Computed values

compound & case & theory & remark & result \\
\hline
Si on Ga's site with added H near the interface of Al2O3 on GaN(0001) & d = 3.5 Å into GaN, interface 1: Ga-polar GaN(0001)/Al$_2$O$_3$ & r2SCAN & one site in one model; the passivant doesn't stay bonded at the defect; its depth differs with its charge; this method missed its lab check & N-H bond length, charge state +2 1.009 Å; ν̃_harm(N-H), charge state +2 3545 1/cm; anharmonic nitrogen-hydrogen stretching wavenumber, charge +2 3397 1/cm; harmonic N-D stretch wavenumber at charge state +2 2590 1/cm; anharmonic N-D stretch wavenumber at charge state +2 2510 1/cm \\
Si$_{0.75}$Ge$_{0.25}$(110)/SiO$_2$ interface with Si$_{0.75}$Ge$_{0.25}$ pseudomorphically strained to Si & Si dangling bond (backed by three Si, a centre of the Pb family) with added NH2 near the interface, d$_{int}$ = 0.8 Å (in Si$_{0.75}$Ge$_{0.25}$, from interface #2) & r2SCAN & one site in one model; its depth differs with its charge; this method missed its lab check & N-H bond length, charge state 0 1.008 Å; ν̃_harm(N-H), charge state 0 3593 1/cm; anharmonic nitrogen-hydrogen stretching wavenumber, charge 0 3447 1/cm; harmonic N-D stretch wavenumber at charge state 0 2625 1/cm; anharmonic N-D stretch wavenumber at charge state 0 2547 1/cm \\